Simulation summary

## Mg segregated at the Σ9 (221)[1-10] symmetric tilt grain boundary in fcc Rh, solute on the Rh site 3.6 Å away from the interface plane, boundary area of 0.87 nm² per solute atom
r²SCAN results
remark: this method missed its lab check
solute segregation energy, referenced to a substitutional site in bulk Rh (negative values favour segregation): -0.18 eV

## 4H-silicon carbide, (C(i) + O(i)) complex, overall spin moment 0 μB when the defect charge is 0, 1 μB when it is -1, metastable arrangement when it is 0
HISS results
remark: such values missed their lab check
emission linewidth at 0 K for electron capture by the 0 charge state: 0.51 eV
emission linewidth at 0 K for hole capture by the -1 charge state: 0.49 eV

## (111) face of bare platinum, ordered monolayer of the phosphonic acid C18H39O3P (R-PO(OH)2 → RPO3H* + ½ H2, R = octadecyl), grafting density 4.28 molecules/nm², 2 per simulation cell
optB88-vdW on rev-vdW-DF2 geometries results
remark: not checked against measurements
grafting energy per molecule from the vapour onto the ungrafted surface (favourable when negative): -2.91 eV

## monoclinic HfO2 (P21/c), N on O's site next to Sc on Hf's site, charge -1, spin 1/2, on the O site with 4 Hf at a mean 2.20 Å, about C1 symmetry, nucleus: Sc with 6 O at 2.02 to 2.24 Å and 1 N at 2.53 Å, part of the defect, 2.53 Å from the atom with the most spin
r2SCAN on HSE06 geometries results
remark: transition-metal guests' couplings missed their lab check; this charge is never the stable one
isotropic ⁴⁵Sc hyperfine coupling constant A_iso: 2.86 MHz
axial anisotropic part b of the scandium-45 hyperfine tensor (A∥ = a + 2b): 6.61 MHz

## In-Ga-Zn oxide (amorphous, 2:3:1 metal atomic ratio), O atom (bonded to 1 In and 2 Ga at 1.84 to 2.09 Å), quenched structure 8, no defects
r2SCAN with semicore states results
remark: such values missed their lab check; a learned potential made the glass
¹⁷O quadrupolar coupling constant C_Q: 5.32 MHz

## gaseous COBr2, name: carbonyl bromide
binary-encounter-Bethe (BEB) theory on G0W0 levels//ωB97X-D3(BJ) results
remark: not checked against measurements
electron-impact total ionization cross section (TICS) at 100 eV: 10.6 Å²
electron-impact total ionization cross section (TICS) at 200 eV: 8.28 Å²
electron-impact total ionization cross section (TICS) at 500 eV: 4.81 Å²
electron-impact total ionization cross section (TICS) at 1000 eV: 2.90 Å²

## cubic rhodium aluminide (Pm-3m, #221), bound I–vacancy pair, with the vacancy on the Rh site,, iodine with 8 Al and 6 Rh in its coordination shell
r²SCAN results
remark: not checked against measurements; the small cell strains the interstitial, raising its energy
interstitial I–vacancy binding energy without zero-point correction (positive = attractive): 6.39 eV
binding energy Eb between the vacancy and the I interstitial (zero-point vibrations included, positive if binding is favourable): 6.40 eV

## gaseous RuHCl(PF3)4
ωB97X-D3(BJ) results
μ_tot: 2.97 D

## a free-standing (001) film of 4 cation layers cut from α-PbO2-type (Pbcn) GeO2, indexed on a 4.3 × 5.3 × 4.8 Å cell, bare
r2SCAN+rVV10 results
remark: not checked against measurements
average metal–oxygen bond distance for surface O bonded to 3 cations: 1.91 angstrom
average Bader charge of surface O_3c: -1.27 e

## In2O3 (amorphous), In atom (neighbours O at 2.08, 2.11, 2.14 and 2.33 Å; H at 1.81 Å; nearest metal In at 3.28 Å; 1.81 Å from the defect) at an O vacancy holding two H (charge 0; as two H on metals; the missing O was bonded to 4 In; nearest metals In at 2.0 Å, In at 2.2 Å, In at 2.3 Å, In at 2.4 Å and In at 3.3 Å)
HSE06 ΔSCF on r2SCAN geometries results
remark: not checked against measurements; a learned potential made the glass
In 3d binding energy relative to the average for indium in the defect-free film: -0.17 eV

## aqueous cleavage of the Zn-O bond of Zn(OH)(H2O)2-OZn(OH)(H2O)2 (a cluster model of an oxide of In, Ga, Zn or Sn, such as IGZO or ITO) by two HF, extra explicit H2O: 3, etchant: 1 mol/L, preassociated, pathway: metal binds incoming ligand first
ωB97M-V/SMD//B3LYP-D4 results
remark: this method missed its lab check; includes the metal's uptake of water; the metal may hold too few waters; forms with a further bridge, which can be much lower, were left out
electronic energy of the pre-reaction complex with respect to the separated reactants: -155.7 kJ mol⁻¹
Eel(TS2, Zn–F forming) − Eel(separated reactants): -143.7 kJ mol⁻¹
relative electronic energy of intermediate 2 with the bond uncleaved and a new ligand other than water at the metal center (separated reactants = 0): -165.0 kJ mol⁻¹
electronic energy of the hydrogen-transfer transition state (TS3) referenced to the infinitely separated reactants: -118.9 kJ mol⁻¹

## amorphous phase of GeS2, reaction S-S + HBr → S-Br + H-S of one molecule with one S-S bond, at a representative 2.06 Å bond whose attacked S binds 1 S and 1 Ge and whose leaving S binds 1 S and 1 Ge at 94° to the bond
r2SCAN on r2SCAN+rVV10 geometries results
remark: barely checked against measurements; a learned potential made the glass; probably about 0.2 eV too low, to judge by coupled cluster on molecules
energy of the transition state with respect to the separated reactants (free molecule and glass): 1.47 eV
ΔE‡ relative to the molecule's lowest minimum beside the bond: 1.62 eV

## orthorhombic titanium disilicide (Cmcm, #63), silver diffusing by the vacancy mechanism, on the Si site, paired with a V_Si, axes a < c < b
PBEsol on r2SCAN geometries results
remark: the same calculation in r2SCAN missed its lab check
diffusion activation energy at constant vacancy concentration: 0.90 eV

## hydroxylated (101) face of α-cristobalite SiO2 with 4.9 OH nm⁻² present as single silanols, band of the O-H stretch of weakly hydrogen-bonded OH bonded to Si (3 modes per cell) at the reacting site after the step O-MoCl4* + BEt3 → O-MoEtCl3* + BEt2Cl (earlier: MoCl5 binds at O-H and loses Cl as HCl), 1.6 nm² per periodic cell
rev-vdW-DF2 results
remark: the product may have lower forms
average interatomic distance in the bonds that stretch: 0.976 angstrom

## θ-aluminum oxide, (F(O) + F(O)) complex, charge +1, spin 1/2, on the O site with 3 Al at a mean 1.83 Å and the O site with 3 Al at a mean 1.79 Å, about C1 symmetry, nucleus: O with 3 Al at 1.76 to 1.88 Å, 3.07 Å from the atom with the most spin
DD-PBE0 on HSE06 geometries results
remark: this charge is never the stable one
isotropic hyperfine parameter a for ¹⁷O: -32.2 MHz
anisotropic ¹⁷O hyperfine coupling constant b (A∥ = a + 2b): -4.33 MHz
¹⁷O quadrupolar coupling constant CQ: 3.12 MHz
spin-up minus spin-down electron count in the atom's Voronoi cell: 0.046 electrons

## the first transition state in the aqueous cleavage of the Ti-O bond of Ti(OH)3-OTi(OH)3 (a cluster model of TiO2) by two HF, 3 further explicit waters, etchant at 1 mol/L, its parts already together, a path on which the metal first binds the new group; at this point: Ti-F forms
B3LYP-D4/C-PCM results
imaginary-mode frequency νi (magnitude): 104 cm-1
angle of the bond being formed to the leaving-group bond: 82 deg